{"formula": "triclinic Zr2PdS6", "sg": "P-1, No. 2", "xc": "r²SCAN+D3(BJ)", "remark": "doubtful", "electron effective mass [electron masses]": 0.44}
{"formula": "tetragonal FeAlGe", "sg": "P4/nmm, No. 129", "xc": "HSE06", "bulk modulus [GPa]": 150}